Calculated properties

Crystal; Symmetry; Method; Result; experiment
Ca2ZnTe3; P-3m1; DFT-PBEsol; Θ_D (elastic) 163.1 K; -
OsCs2O2F4; C2/m; DFT-PBEsol; Θ_D (elastic) 170.1 K; -
Au7Cu2; P-31m; DFT-HSE06; Θ_D (elastic) 141.3 K; -
Ge3SnO8; Pmmm; DFT-r2SCAN; Θ_D (elastic) 684.4 K; -
InLiS2; R3m; DFT-PBEsol; Θ_D (elastic) 245.7 K; -
Au2Rb4HCl; P2/m; HISS; Θ_D (elastic) 117.5 K; -
In4NP2As; R3m; DFT-PBEsol; Θ_D (elastic) 265.0 K; -
CdGePAs; I212121; DFT-PBEsol; Θ_D (elastic) 292.1 K; -
Al2In3P2As3; Imm2; MACE-MPA-0 (machine-learned potential); Θ_D (elastic) 286.2 K; -
AuKCsP; P21/m; DFT-PBEsol; Θ_D (elastic) 136.0 K; -
Zn3CdTeSSe2; Amm2; DFT (LDA); "Θ_D (elastic) 241.4 K; ΔH_mix relative to CdZn3S2Se2 (Amm2) and CdZn3Te2Se2 (Amm2) 52.80 meV/atom"; -
In2Si2O7; C2/m; DFT-PBEsol; Θ_D (elastic) 518.7 K; -
Zn2Sb2O7; C2/m; MACE-MPA-0 (machine-learned potential); Θ_D (elastic) 318.3 K; -
NbTa3; Fm-3m; DFT-PBEsol; Θ_D (elastic) 263.6 K; Nb0.25Ta0.75 (alloy, Im-3m): Debye temperature = 260 K
AgCuCdSiS4; I-4; DFT-HSE06; Θ_D (elastic) 286.2 K; -
In2Ga3Sb5; Imm2; PET-OMat-S (machine-learned potential); Θ_D (elastic) 213.8 K; -